| compound | space group | theory | largest spin moment on one atom [μB] |
|---|---|---|---|
| Ac2MnO2Se2 | P-1, no. 2 | SCAN | 4.423 |